At the HISS level, monoclinic Bi3AuCo (space group P21/m, monoclinic) shows an average volume per atom of 24.2 Å3/atom.
At the OFR2 level, orthorhombic Al3GaP3As (space group Pmm2, orthorhombic) shows an average volume per atom of 20.9 Å3/atom.